palmierite-type Ba3Nb2O8 in R-3m, (0001) plane strained biaxially by -1.6%; HSE06; computed band gap 6.18 eV
MnCo5Pd2 in I4/mmm; AM05; computed band gap 0.00 eV
21R-SiC; HSE06; computed band gap 2.74 eV [experimental value: band gap 2.86 eV (21R, 4.2 K, indirect, exciton gap (exciton binding energy not added))]
V3Cu2 in I4/mmm, at 9 GPa; r²SCAN; computed band gap 0.00 eV
HgZn3Se4 in P-43m, in the HgZn3S4 lattice; B3LYP+SOC; computed band gap 2.04 eV
Be4SO3 in Amm2, +2% (001) biaxial strain, out-of-plane dimension fixed; HSE06; computed band gap 4.21 eV
Ir8CoRu in P4/m; AM05; computed band gap 0.00 eV
SnBi2Se2Te2 in R3m, (0001) plane strained biaxially by +0.8%; rVV10 (remark: doubtful: the gap is so narrow that the bands may be crossed or inverted); computed band gap 0.04 eV
CdI2-type HfSe2, -1% axial strain in the [11-20] direction; CAM-B3LYP; computed band gap 3.59 eV [experimental value: HfSe2 (P-3m1): band gap 1.13 eV (n-type)]
Ga5P4Sb in Imm2, in the In5P4Sb lattice; PBEsol; computed band gap 0.00 eV
MgHfIrAl in F-43m; BLYP; computed band gap 0.95 eV
NiCu2Pt in P4/mmm; TM; computed band gap 0.00 eV
ScGaSe2Te in Imm2; HSE12s (remark: doubtful); computed band gap 0.27 eV
AgSc2In in P4/mmm; HSE06; computed band gap 0.00 eV
CdZnSeTe in Pmm2, (001) plane strained biaxially by +2%; Hartree-Fock; computed band gap 7.33 eV
ZnSe in P42/mnm; HSE06; computed band gap 2.55 eV [experimental value: ZnSe (F-43m): band gap 2.58 eV (298 K)]
Co7Al in Fm-3m, +1.5% uniaxial deformation along [001], cell otherwise fixed; PBEsol+SOC; computed band gap 0.00 eV
MgCdTe2 in P-4m2; BLYP; computed band gap 1.13 eV
NaLaIn2Cl6 in R3; r²SCAN0+SOC (remark: doubtful: the step to a band edge, which was taken from another method's bands, may not hold here); computed band gap 5.69 eV
VNbCSn in P-6m2; r²SCAN+SOC; computed band gap 0.00 eV
HgCd3S2Se2 in Pmm2, on the lattice of HgMg3S2Se2; evGW@r²SCAN; computed band gap 1.42 eV
Ba2LaTaO6 in C2/m, at 2.5 GPa; r²SCAN; computed band gap 4.16 eV
BeGePAs in Cc; HSEsol+SOC; computed band gap 1.24 eV
CdHfO3 in R-3; r²SCAN; computed band gap 3.58 eV